DFT results

| formula | space group | case | functional | remark | result |
|---|---|---|---|---|---|
| Pd5Cd2In | I4/mmm | (112) surface | r2SCAN+rVV10 | perhaps lowered by a distortion | surface energy 1.65 J/m2 |
| Ti2La2O7 | C2/m | - | DD-r2SCANH with spin-orbit coupling | - | DD-r²SCANH direct–fundamental gap difference Eg,dir − Eg 0.08 eV |